DFT-r2SCAN run on Y3HfZn4 (space group P4/mmm) finished: crystal density = 6.910 g/cm³, mean distance to the closest neighbouring atom = 2.986 Å, a-axis length = 3.474 Å, c-axis lattice parameter = 14.07 Å, ⟨d_NN⟩ (Y site, 8-fold coordination) = 3.078 Å
DFT-r2SCAN run on Ga7P2Bi3Sb2 (space group R3m) finished: crystal density = 6.111 g/cm³, mean distance to the closest neighbouring atom = 2.560 Å, a-axis length = 4.269 Å, c-axis lattice parameter = 73.38 Å, ⟨d_NN⟩ (Bi site, 4-fold coordination) = 2.687 Å
r2SCAN+D3(BJ) run on NbTe2Br2 (space group P-1) finished: crystal density = 5.720 g/cm³, mean distance to the closest neighbouring atom = 2.733 Å, a-axis length = 6.797 Å, b-axis length = 7.034 Å, c-axis lattice parameter = 7.783 Å, mean distance between the Te site and its first-shell neighbors = 2.647 Å
DFT-HSE06 run on BaPbTi2O6 (space group Pmm2) finished: crystal density = 6.805 g/cm³, mean distance to the closest neighbouring atom = 2.013 Å, a-axis length = 3.899 Å, b-axis length = 7.790 Å, c-axis lattice parameter = 4.309 Å, ⟨d_NN⟩ (Ba site, 8-fold coordination) = 2.768 Å
r2SCAN+D3(BJ) run on AuPSeS (space group P1) finished: crystal density = 6.198 g/cm³, mean distance to the closest neighbouring atom = 2.155 Å, a-axis length = 5.653 Å, b-axis length = 5.664 Å, c-axis lattice parameter = 6.185 Å, mean nearest-neighbour distance of S = 2.028 Å
DFT-r2SCAN run on Ni3NCl2I (space group Pm) (remark: doubtful) finished: crystal density = 4.641 g/cm³, mean distance to the closest neighbouring atom = 2.048 Å, a-axis length = 5.633 Å, b-axis length = 3.529 Å, c-axis lattice parameter = 6.992 Å, angle β between the conventional lattice vectors a and c = 92.86 °
DFT-r2SCAN run on TiWO5 (space group Amm2) finished: crystal density = 5.729 g/cm³, mean distance to the closest neighbouring atom = 1.875 Å, a-axis length = 3.753 Å, b-axis length = 3.787 Å, c-axis lattice parameter = 12.71 Å, ⟨d_NN⟩ (Ti site, 6-fold coordination) = 1.997 Å
DFT-r2SCAN run on HfW2C2 (space group R-3m) finished: crystal density = 15.36 g/cm³, mean distance to the closest neighbouring atom = 2.161 Å, a-axis length = 3.094 Å, c-axis lattice parameter = 22.31 Å, ⟨d_NN⟩ (W site, 3-fold coordination) = 2.130 Å